Sr3GeN3 (R-3), (01-12) surface, ending in Sr over N; r2SCAN; work function φ: 2.39 eV
Sc7Ga3N2 (Cmmm), (110) surface, ending in half a plane of Ga over Sc; r2SCAN; work function φ: 3.51 eV
tetragonal MnTbSi(103) surface (P4/nmm), outermost layer Si, subsurface Tb, Mn and Si; r2SCAN; work function φ: 3.49 eV
A15 Nb3Ga (Pm-3n), (211) surface, ending in Nb over NbGa; r2SCAN; work function φ: 3.89 eV
Mg3MnNi2 (Fd-3m), (111) surface, ending in Mn over 3 Mg; r2SCAN; work function φ: 3.46 eV
orthorhombic WVTa(101) surface (Imma), outermost layer Ta, subsurface V; r2SCAN; work function φ: 4.07 eV
cubic Bi4Ba3O12(310) surface (Im-3m), outermost layer 2 O, subsurface O; r2SCAN; work function φ: 4.98 eV
YAg2Zn3 (P6/mmm), (10-10) surface, ending in half a plane of Ag over 2 Zn; r2SCAN; work function φ: 4.01 eV
cubic InNbRu2(110) surface (Fm-3m), outermost layer InNbRu2, subsurface InNbRu2; r2SCAN; work function φ: 4.44 eV
rhombohedral Ti5C4N(10-11) surface (R-3m), outermost layer a half-occupied layer of C, subsurface Ti, C, Ti, C, Ti and C; r2SCAN; work function φ: 4.34 eV
SrRuO3 (C2221), (001) surface, ending in SrO over O and Ru; r2SCAN; work function φ: 2.69 eV [measured: SrRuO3 (perovskite, Pnma): work function = 5.2 eV]
tetragonal InAu3Sr2Ge4(100) surface (P-4m2), outermost layer SrAuInGe2, subsurface SrAu2Ge2; r2SCAN; work function φ: 3.95 eV